Calculated properties

1. CrB-type zirconium monosilicide(110) surface, 14.0 Å film: DFT-PBEsol surface energy 2.6 J/m2